Calculated properties

At the an optimally tuned hybrid level, CaB2C6 in Amm2 shows a calculated band-gap energy of 0.95 eV.

According to HSE06, Tl2SeS in Fmmm has a calculated band-gap energy of 0.69 eV.

According to HSE06, chalcopyrite-type CuPN2 has a calculated band-gap energy of 3.27 eV.

According to DD-RSH-CAM with spin-orbit coupling, potassium metaantimonate in R-3 has a calculated band-gap energy of 6.48 eV.

According to HSE06, Y3SbO6 in R-3 has a calculated band-gap energy of 3.09 eV.

At the r2SCANh level, Mg8Hg4Zn4SeS15 in Cm shows a calculated band-gap energy of 2.70 eV.

At the HSE06 level, stibioclaudetite (SbAsO3) shows a calculated band-gap energy of 4.50 eV.

When TlCl (cubic, Pm-3m) is measured, the band gap is 3.2 eV. At the HSE06 level, thallium(I) chloride in Cmcm shows a calculated band-gap energy of 3.05 eV.

At the r2SCAN+rVV10 level, AgAl31Sb8As24 in R3m shows a calculated band-gap energy of 0.00 eV.

At the DD-r2SCANH with spin-orbit coupling level, CdInAsS in R3m shows a calculated band-gap energy of 0.98 eV.

At the HSE06 level, Li2NiO3 in C2/m shows a calculated band-gap energy of 2.87 eV.

According to HSE06, K2SnSe3 in P-1 has a calculated band-gap energy of 2.67 eV.

According to r2SCAN, Bi5Cu4S10 in C2/m has a calculated band-gap energy of 0.00 eV.

At the HSE06 level, Cu2InGaS4 in I-42m shows a calculated band-gap energy of 1.47 eV.

At the HSE06 level, Ti7VS24 in Cm shows a calculated band-gap energy of 1.13 eV.

According to HSE06, ordered LaSe1.75S0.25 in P1 has a calculated band-gap energy of 0.57 eV.

At the HSE06 level, dicalcium aluminate in Ima2 shows a calculated band-gap energy of 5.30 eV.

At the HSE06 level, La5C2Br9 in P-1 shows a calculated band-gap energy of 2.27 eV.

At the r2SCAN level, BaY2ZnO5 in Pnma shows a calculated band-gap energy of 3.67 eV.

Experiment gives CoGa3 (P42/mnm) a band gap of 0 eV (tetragonal, a metal, no gap). According to HSE06, CoGa3 in P42/mnm has a calculated band-gap energy of 0.00 eV.

At the HSE06 level, Na2Sm2Ti3O10 in I4/mmm (remark: 4f levels left out) shows a calculated band-gap energy of 3.68 eV.

When Zr3Al2 (P42/mnm) is measured, the band gap is 0 eV (metallic, no gap). According to r2SCAN+rVV10, Zr3Al2 in P42/mnm has a calculated band-gap energy of 0.00 eV.

According to HSE06, YSeF in P63/mmc has a calculated band-gap energy of 2.71 eV.

At the r2SCAN level, weberite-type Y3TaO7 in C2221 shows a calculated band-gap energy of 4.09 eV.